Computed values

According to r2SCAN+rVV10 with HSE06 band edges, Vac_S in Sn2TeS3 (C2/m, monoclinic) (8j, frac. coords. 0.22 0.25 0.67) (remark: further charges may be stable) has a transition level above valence band (+2/+1) of 0.68 eV, a transition level below conduction band (+2/+1) of 0.37 eV, a transition level above valence band (+1/0) of 0.83 eV and a transition level below conduction band (+1/0) of 0.23 eV.
At the HSE level, Vac_Si–Sn_Si in diamond cubic elemental silicon (Fd-3m, cubic) (remark: at or just beyond a band edge in HSE06) shows a transition level above valence band (+2/+1) of -0.02 eV and a transition level below conduction band (+2/+1) of 1.16 eV.